WC run on HfBaCs₂S₄ (P-3m1), K on the Ba site (K_Ba), substitution level 1/4 finished: DOS within ~0.4 eV of E_F = 0.741 states/eV per atom
GGA-PBEsol run on KFe2S3 (Cmcm), Cl substituting for S (4-fold site), 1 in 12 (remark: doubtful) finished: substitution energy E_sub = 1.35 eV
GGA-PBE run on Ge₃C (P3m1), (11-20) slab, 7.3 Å thin film finished: E_vac − E_VBM = 4.48 eV
r²SCAN run on Ta₅ZrC₆ (P-3m1), S on the C site (S_C) (site 1 of 3), substitution level 1/24 finished: substitution energy E_sub = 1.33 eV
r²SCAN run on Ni₂GeSi (P2₁/m), neutral vacancy on the Ni sublattice (V_Ni) (site 1 of 2), 32-atom host supercell, chemical potentials taken from the elemental phases (remark: doubtful: it includes the strain energy of another functional's geometry) finished: formation energy E_f = 1.82 eV
r²SCAN run on LaIrSi3 (I4mm), neutral La vacancy, 25-atom cell, from the pure elements finished: formation energy E_f = 4.79 eV
DFT-LDA run on MoW₂Ge₂Si₄ (Fmm2) finished: DOS within ~0.4 eV of E_F = 0.168 states/eV per atom
SevenNet-l3i5 (machine-learned potential) run on ZnMnS₂ (P4/mmm), Cu on the Mn site (Cu_Mn), substitution level 1/8 finished: substitution energy E_sub = 0.91 eV
GGA-PBE run on Pb₂SO (Pmc2₁) (remark: doubtful: it includes the strain energy of another functional's geometry) finished: enthalpy of mixing ΔH_mix from the Pbcm end members PbO and PbS = 144.8 meV atom⁻¹
GGA-PBEsol run on Al₂NP (R3m), (11-20) slab, 6.9 Å thin film finished: conduction band minimum below the vacuum level = 3.94 eV
GGA-PBE run on Al₃ZnNi₃Fe (P4mm), (110) slab, 4.1 Å thin film finished: γ_surf = 1.61 J m-2
GGA-PBEsol run on L12 Fe₃Al, neutral vacancy on the Al sublattice (V_Al), 32-atom supercell, Fe-rich conditions finished: formation energy E_f = 2.65 eV
DFT-LDA run on Sn₄Pt (Ccce) finished: DOS within ~0.2 eV of E_F = 0.350 states/eV per atom
GGA-PBE run on AgCs₂SbCl₆ double perovskite finished: hole effective mass (harmonic mean over directions) = 0.378 m_0
r2SCAN+D3(BJ) run on InTeI (P2₁/c), 2D slab, 1-layer-thick film finished: hole effective mass (harmonic mean over directions) = 1.445 m_0
GGA-PBEsol run on Ru2N (R-3m), (11-20) surface, 5.4 Å film finished: mean distance to the closest neighbouring atom = 1.868 Å, film thickness (nucleus to nucleus) = 6.048 Å, minimum interatomic distance = 1.810 Å
r2SCAN+rVV10 run on TaWSe4 (P-6m2), neutral Ta vacancy, 24-atom cell, from the pure elements (remark: doubtful: it includes the strain energy of another functional's geometry) finished: formation energy E_f = 3.99 eV
PW91 run on Ge₃Si₂C (Imm2), (100) slab, 9.1 Å thin film finished: E_vac − E_VBM = 4.73 eV
r²SCAN run on B₂NP (R3m) (remark: doubtful: it includes the strain energy of another functional's geometry) finished: enthalpy of formation = -0.34 eV atom⁻¹
r2SCANh run on Pb2ZrTiO6 (I4mm) finished: calculated band-gap energy = 3.53 eV
GGA-PBE run on Ge3Si5 (P3m1), neutral Ge vacancy (site 1 of 3), 32-atom cell finished: average outward breathing displacement of the defect's nearest neighbours = -0.189 Å, maximum atomic displacement in the host lattice = 0.193 Å
r²SCAN run on Al₂Ga₃As₅ (Cm) finished: a-axis length = 6.948 Å, unit-cell parameter b = 4.013 Å, c lattice constant = 16.52 Å
GGA-PBE run on Ge₃Si₃N₈ (R3), neutral vacancy on the Ge sublattice (V_Ge), supercell size: 28 atoms finished: total spin moment m_s of the cell = 4 μB, maximum site-projected spin moment = 0.832 μB
GGA-PBE run on La3Al11 (C2/m), Y substituting for La (site 2 of 2), 1 in 6 (remark: doubtful: it includes the strain energy of another functional's geometry) finished: substitution energy E_sub = 0.18 eV